| Formula | Symmetry | Theory | Lattice constant a [Å] | Unit-cell parameter c [Å] | ρ_calc [g/cm3] | Mean nearest-neighbour distance [Å] | Average distance between Ru and its 12 nearest neighbours [Å] |
|---|---|---|---|---|---|---|---|
| CuNi2Ru2 | P-3m1, No. 164 | DFT (PBEsol) | 2.619 | 10.11 | 10.60 | 2.509 | 2.585 |